According to SCAN, Hf2TiMnAl3 (No. 183) (remark: doubtful) has a magnetic moment of 0.30 μ_B/atom. At the PBEsol level, orthorhombic tridymite (silicon dioxide) (No. 20) (under uniaxial strain of +1.6% in the [100] direction, other dimensions fixed) shows an E_strain of 0.750 meV per atom and a σ (uniaxial, tension positive) of 0.994 GPa. At the HSE06 level, CsK2RbAu2P2 (No. 6) (under biaxial strain of +2% in the (001) plane) shows a calculated electronic band gap of 1.52 eV. According to r2SCAN, Mo2Ru3Al (No. 65) (keeping the Nb2Ru3Al lattice) has a DOS within ~0.2 eV of E_F of 0.881 states/eV per atom, a direction-averaged Drude plasma frequency of 4.915 eV and a directionally averaged resistivity–mean free path product of 8.693 10⁻¹⁶ Ω m². According to SOGGA, KLu2FeO6 (R-3) has a largest atomic spin magnetic moment of 2.323 μ_B. According to MACE-MPA-0 (machine-learned potential), SrCaMgPAs (No. 36) (pressure: 1.5 GPa) has a lowest zone-centre optic mode frequency (negative when imaginary) of 76.17 cm⁻¹. According to PBEsol, YCdInO4 (No. 160) has a Voigt–Reuss–Hill shear modulus of 27.46 GPa, a Young's modulus E in the Hill approximation of 76.94 GPa, a c11 of 187.5 GPa, a c12 of 149.3 GPa and a c13 of 79.10 GPa. At the GLLB-SC level, Y2BiSbSe6 (No. 6) shows a hole effective mass m_h* harmonically averaged over directions of 0.834 m_e.